Task: estimate the ωB97M-V/SMD//B3LYP-D4 with no outer waters result for aqueous-phase [Pd(NO3)(H2O)3]+ (square planar, singlet, ligand bound by 1 O; ligand, in any protonation state: nitrate).
Answer: intrinsic atomic orbital partial charge on palladium 1.07 e, Σq_IAO over the NO3 ligand -0.69 e, average intrinsic atomic orbital (IAO) charge per coordinated water molecule 0.20 e and IAO charge on the most positive H 0.455 e

Q: What does ωB97M-V/SMD//B3LYP-D4 with no outer waters give for aqueous [PdCl2(H2O)2] (square planar, singlet)?
A: The intrinsic atomic orbital partial charge on palladium is 0.83 e, the IAO atomic charge averaged over the Cl ligands is -0.57 e, the average intrinsic atomic orbital (IAO) charge per coordinated water molecule is 0.16 e and the IAO charge on the most positive H is 0.445 e.

Q: What does ωB97M-V/SMD//B3LYP-D4 with no outer waters give for aqueous-phase [PdCl(H2O)3]+ (square planar, singlet)?
A: The intrinsic atomic orbital partial charge on palladium is 0.96 e, the IAO atomic charge of the chlorine ligand is -0.56 e, the average intrinsic atomic orbital (IAO) charge per coordinated water molecule is 0.20 e and the IAO charge on the most positive H is 0.454 e.

Q: What does ωB97M-V/SMD//B3LYP-D4 with no outer waters give for [Pd(C2O4)(H2O)2] (solvent: water) (square planar, singlet, ligand bound by 2 carboxyl O; ligand, in any protonation state: oxalate)?
A: The intrinsic atomic orbital partial charge on palladium is 1.02 e, the intrinsic atomic orbital charge on the oxalate ligand is -1.38 e, the average intrinsic atomic orbital (IAO) charge per coordinated water molecule is 0.18 e and the IAO charge on the most positive H is 0.449 e.